Computed values

The recoil ejection of F from the surface of HF-modified Si(100) (5.1 HF nm⁻² added to the bare p(2×2) buckled-dimer surface) (kick along the outward normal to the F atom, which has 1 F-Si bond to the surface and is outermost, 1.18 nm² cell at 0 K) was studied in PBEsol on r2SCAN geometries (remark: the same calculation in r2SCAN missed its lab check on differences between elements' cohesive energies), where its ΔE for removal of neutral F to infinity (all atoms frozen) equals 6.54 eV.